First-principles data

lanthanum palladium platinum silicide La3Pd4Pt2Si6 [P4mm] by r²SCAN → theoretical band gap 0.00 eV
Ni2Ru intermetallic [C2/m] by r²SCAN → Ni 3d partial density of states at the Fermi level per eV per Ni atom 1.04, Ru 4d partial density of states at the Fermi level per eV per Ru atom 1.06
YCuIn [P-62m] by r²SCAN → imaginary part of the interband dielectric function at 0.5 eV 24, imaginary part of the interband dielectric function at 0.75 eV 44, imaginary part of the interband dielectric function at 1 eV 35, imaginary part of the interband dielectric function at 1.25 eV 31, imaginary part of the interband dielectric function at 1.5 eV 28, imaginary part of the interband dielectric function at 2 eV 17
C30H22N2S6 [P-1] by r2SCAN+rVV10 → electron occupation of the 3p subshell per sulfur atom 4.0, VBM-referenced center of mass of the occupied S 3p partial DOS -3.14 eV
calcium indium phosphide Ca3InP [C2/m] by r2SCAN+rVV10 → absorption cross section per unit volume of a small sphere in water from 400 to 700 nm 20 μm²/μm³, absorption cross section per unit volume of a small sphere in water from 700 to 1350 nm 6.8 μm²/μm³
Li3Sc2PuSe6 [C2/m] by r²SCAN → V/N 21.9 Å³ per atom
Ba6Au3Ge [P21/m] by r²SCAN → electron occupation of the 5p subshell per barium atom 6.0, occupied Ba 5p band centre relative to EF -14.39 eV, electron occupation of the 5d subshell per gold atom 9.9, occupied Au 5d band centre relative to EF -4.80 eV, electron occupation of the 4s subshell per germanium atom 1.8, occupied Ge 4s band centre relative to EF -7.23 eV
VW2Mo [F-43m] by r²SCAN → unscreened Drude plasma energy 7.13 eV, lowest bulk plasmon energy 10.95 eV, quasi-static Q_LSPR (−ε1/ε2) at 633 nm 0.06, αs (opaque sample) 36 %, daylight transmission at 10 nm thickness 18 %, average imaginary part of the interband relative permittivity (800–2500 nm) 33